Simulation summary

r2SCAN meta-GGA run on NaAgGa2Te4 in I-4, -1.5% biaxial strain in the (001) plane finished: volume = 32.2 Å³ per atom
PET-MAD-S 1.6+D3(BJ) (machine-learned potential) run on 1T-HfSe2, -1.5% [11-20] uniaxial strain finished: volume = 24.9 Å³ per atom
DFT (PBEsol) run on Al5As3Ga2P4 in R3m, #160 finished: hole mass (harmonic mean over directions) = 0.267 m_e, shear modulus (Hill average) = 44.30 GPa, Young's modulus (Hill average) = 112.1 GPa, elastic constant C11 = 147.2 GPa, elastic constant C12 = 50.22 GPa
r2SCAN meta-GGA run on AuSnAs in R3m finished: density = 7.355 g/cm³, mean distance to the nearest neighbour = 2.485 Å, lattice constant a = 4.040 Å, lattice constant c = 18.72 Å, mean distance from the Sn site to its 4 nearest neighbours = 2.619 Å
HISS run on LaZnGa in P4/nmm finished: density of states within about 0.2 eV of the Fermi level = 0.553 states/eV per atom
vdW-DF-cx run on Cl2O2S in Fdd2, #43 (remark: without LO-TO splitting) finished: highest zone-center phonon frequency = 1333 cm⁻¹
DFT (PBEsol) run on AuCuK2S2 in C2/m, #12, keeping the K2AuCuSe2 lattice finished: lowest optical phonon at the zone centre (negative if imaginary) = 40.88 cm⁻¹, mean electronic relative permittivity = 5.077, long-wavelength refractive index (mean over directions) = 2.253
DFT (PBEsol) run on Ag3Cu2 in C2/m, #12 finished: formation energy = 0.10 eV per atom
r2SCAN-L run on AuIrS2 in R-3m, #166, -1% [0001] uniaxial strain finished: calculated smallest direct gap = 1.524 eV
GW (G₀W₀@HSE06) run on ordered Ga0.25Al0.75Sb in P-4m2, #115 finished: calculated smallest direct gap = 1.787 eV
r2SCAN meta-GGA run on Ca3SbBr3 in Pm-3m finished: hole mass (harmonic mean over directions) = 0.372 m_e
DFT (PBEsol) run on CaGePdRuSi in C2221, #20 finished: volume = 17.2 Å³ per atom
revTPSS run on MnPd2Pt in P4/mmm, #123 finished: formation energy = -0.29 eV per atom
vdW-DF3-opt1 run on AgGa2Nb in P4/mmm, #123 finished: formation energy = -0.19 eV per atom
HSE06 hybrid DFT run on CaGa4Zn2 in I4/mmm, #139 finished: calculated band gap = 0.00 eV
DFT (PBEsol) run on CuGaV4 in Cmmm, #65 (remark: without LO-TO splitting) finished: highest zone-center phonon frequency = 292 cm⁻¹
DFT (PBEsol) run on Mo2PdSi3 in Amm2, #38 finished: calculated band gap = 0.00 eV
HSE06 hybrid DFT run on ordered In0.5Al0.5P0.5Sb0.5 in Pmm2, #25 finished: density = 4.520 g/cm³, mean distance to the nearest neighbour = 2.566 Å, lattice constant a = 4.234 Å, lattice constant b = 4.265 Å, lattice constant c = 11.98 Å, mean distance from the P site to its 4 nearest neighbours = 2.483 Å
r2SCAN meta-GGA run on ordered In2S2.5Te0.5 in C2/m, #12 finished: lattice constant a = 16.31 Å, lattice constant b = 3.906 Å, lattice constant c = 8.066 Å, density = 5.025 g/cm³, mean distance to the nearest neighbour = 2.602 Å, β of the conventional cell = 106.1 °
MACE-MPA-0 (machine-learned potential) run on Ca2ZnSSe2 in Cmc21 finished: shear modulus (Hill average) = 13.51 GPa, Young's modulus (Hill average) = 36.58 GPa, Poisson's ratio (Hill average) = 0.354, longitudinal speed of sound in a polycrystal = 4.264 km/s, transverse speed of sound in a polycrystal = 2.027 km/s, elastic Debye temperature = 222.9 K
PET-OMat-S (machine-learned potential) run on NaIrSe2 in R3m finished: volume = 21.3 Å³ per atom
SevenNet-0 (machine-learned potential) run on CdF6LaRb in P312, #149 finished: formation energy = -3.13 eV per atom
DFT (PBEsol) run on Li3NbO4 in I4/mmm, #139, 3 GPa (remark: without LO-TO splitting) finished: highest zone-center phonon frequency = 691 cm⁻¹
HSE06 hybrid DFT run on BaPt2Y in Amm2, #38 (remark: doubtful: it includes the strain energy of another functional's geometry) finished: formation energy = -0.96 eV per atom
PBEsol+DMFT run on WC-type MoN in P-6m2, #187 finished: largest lasting moment of a d shell in the paramagnet = 0.112 μB, largest instantaneous moment of a d shell = 1.698 μB, mass enhancement of the quasiparticles = 1.113
PBEsol+DMFT run on Ga3Ge2RhZr3 in P-62m, #189 finished: calculated band gap = 0.00 eV
PET-OMat-S (machine-learned potential) run on ordered V3Ge0.5Si0.5 in Pm-3, #200 finished: volume = 13.3 Å³ per atom
HISS run on AgCuSiTe4Zn in I-4, #82 finished: elastic constant C33 = 72.55 GPa, elastic constant C44 = 30.95 GPa, highest zone-centre vibration of the computed cell = 355.9 cm⁻¹, Poisson's ratio (Hill average) = 0.303, longitudinal speed of sound in a polycrystal = 3.779 km/s, transverse speed of sound in a polycrystal = 2.008 km/s
r2SCAN meta-GGA run on Sn2P2TeSe in Imm2 finished: volume = 25.9 Å³ per atom
r2SCAN meta-GGA run on AgKOS3Zn3 in Cm, #8 finished: volume = 19.7 Å³ per atom
TPSS run on Cd2PbS2Te in Imm2, #44 (remark: doubtful: it relaxed to a cell whose proportions differ from the given one's by over 8%) finished: formation energy = -0.45 eV per atom
r2SCAN meta-GGA run on AlCaMgZn2 in I-4m2, #119, +0.75% isotropic strain within the (001) plane finished: density of states within about 0.2 eV of the Fermi level = 0.459 states/eV per atom, energy relative to the unstrained cell = 0.563 meV/atom, mean in-plane stress, positive in tension = 0.570 GPa